First-principles data

Ba₂PdSe (barium palladium selenide) (R3̄m, no. 166), neutral Pd-site vacancy (V_Pd), cell size N_atoms = 28
functional: HSE06
remark: doubtful: the moment doesn't fit the electron count, so bands are partly filled on this k-mesh
calculated largest energy gap near the Fermi level: 0.481 eV
calculated E_gap (HOMO-LUMO): 0.000 eV
total spin magnetic moment of the cell: 1 μ_B
largest single-site spin moment (m_max): 0.013 μ_B